Crystal; Case; Method; Remark; Activation barrier (from the adsorbed state) [eV]; Transition-state energy (relative to the separated reactants) [eV]; Reverse barrier (from the adsorbed products) [eV]
α-cristobalite SiO₂(101) surface with 4.9 single silanol groups/nm²; "reaction O-SiH3* + AcOH → O-SiH2(OAc)* + H2 (co-reactant's ligand exchange; following O-H* + SiH3(NiPr2) → O-SiH3* + HNiPr2; the grafted Si is bonded to one O of the surface), 1.63 nm² cell"; HSE06-D3(BJ)//r2SCAN+rVV10; r2SCAN+rVV10 missed its lab check on barriers; 1.17; 0.32; 1.39